Calculations on InAlPSb in P3m1 with BEEF-vdW yield a lowest ω_opt(Γ) (< 0 if imaginary) of 47.67 1/cm.

With DFT (PBEsol), we obtain for Sr2UCdO6 in Fm-3m a formation energy from the elements of -2.63 eV atom⁻¹.

With DFT (r2SCAN), we obtain for CrZn in P4/mmm (remark: not the ground state; doubtful) a density of states within about 0.2 eV of the Fermi energy of 0.683 states/eV per atom and an avg. Fermi velocity vF of 3.767 10⁵ m/s.

With DFT (PBEsol), we obtain for BaBiSe2F in P4/nmm (remark: without LO-TO splitting) a highest optical phonon frequency at Γ of 292 1/cm.